{"formula": "BaVS3 (barium vanadium sulfide)", "case": "slab cut parallel to the (110) plane, ≈11 Å thick, S → O substitution at the outermost S sites", "xc": "SOGGA", "density of states within about 0.2 eV of the Fermi level [states/eV per atom]": 0.500, "spin polarisation near the Fermi level [%]": 68.39, "largest spin moment on one atom [μB]": 0.557}
{"formula": "Ga2InN2As", "sg": "P3m1", "xc": "SevenNet-l3i5 (machine-learned potential)", "remark": "without LO-TO splitting", "highest zone-center phonon frequency [cm-1]": 515}
{"formula": "Sr6Se2TeS3", "sg": "Cm", "xc": "evGW@r2SCAN", "theoretical band gap [eV]": 3.68}
{"formula": "NiPtBi2O8 (nickel platinum bismuth oxide)", "sg": "P2/m", "case": "Bi-site Zr (Zr_Bi), 1/4 substitution", "xc": "LDA+U", "density of states within about 0.4 eV of the Fermi level [states/eV per atom]": 0.363, "spin polarisation near the Fermi level [%]": 5.80, "net spin moment of the cell [μB]": 4.104, "largest spin moment on one atom [μB]": 1.722}
{"formula": "BaSi4O9", "sg": "P-6c2", "case": "Si-site Zn (Zn_Si) (6-fold site), 1/8 substitution", "xc": "HSE06", "theoretical widest gap near the Fermi level [eV]": 5.286, "theoretical gap between filled and empty levels [eV]": 0.627, "net spin moment of the cell [μB]": 2, "largest spin moment on one atom [μB]": 0.230}
{"formula": "MoIr2Co intermetallic", "sg": "Ama2", "xc": "PBEsol", "density of states within about 0.4 eV of the Fermi level [states/eV per atom]": 0.795}
{"formula": "Hf2Nb2In intermetallic", "sg": "I4/mmm", "case": "In-site Sn (Sn_In), 1/5 substitution", "xc": "WC", "density of states within about 0.4 eV of the Fermi level [states/eV per atom]": 0.889}
{"formula": "PtSeTe", "sg": "C2/m", "case": "neutral Se vacancy (V_Se), 36-atom host supercell", "xc": "HSE06", "density of states within about 0.4 eV of the Fermi level [states/eV per atom]": 0.256}
{"formula": "Au2Ag8Zn intermetallic", "sg": "C2/m", "case": "(110) surface, 7.8 Å slab", "xc": "r2SCAN+SOC", "theoretical band gap [eV]": 0.00}
{"formula": "Y2NiZn intermetallic", "sg": "P4/mmm", "case": "(110) surface, 12.1 Å slab", "xc": "HISS", "theoretical band gap [eV]": 0.00}
{"formula": "Sc4InSe6 (scandium indium selenide)", "sg": "P2_1/m", "case": "In-site Zn (Zn_In), 1/4 substitution", "xc": "BEEF-vdW", "density of states within about 0.4 eV of the Fermi level [states/eV per atom]": 0.368}
{"formula": "GdCo2B2 (gadolinium cobalt boride)", "sg": "I4/mmm", "xc": "PBEsol+U", "density of states within about 0.2 eV of the Fermi level [states/eV per atom]": 0.343, "spin polarisation near the Fermi level [%]": 2.80, "largest spin moment on one atom [μB]": 6.918}
{"formula": "Li9MgCo2O3 (lithium magnesium cobalt oxide)", "sg": "P-3m1", "xc": "PBEsol", "formation energy [eV/atom]": -0.58}
{"formula": "Rh4Mn4ZrHf3Ge4", "sg": "P-43m", "xc": "r2SCAN", "mean electron effective mass [m_e]": 1.99}
{"formula": "Ru2BaBP", "sg": "I4mm", "case": "neutral B vacancy (V_B), relative to the pure elements, supercell of 25 atoms", "xc": "TM", "remark": "doubtful: it includes the strain energy of another functional's geometry", "formation energy [eV]": 3.06}
{"formula": "Y3IrPd2Al3 intermetallic", "sg": "P-62m", "case": "(10-10) surface, 12.1 Å slab", "xc": "r2SCAN", "surface energy [J/m2]": 1.38}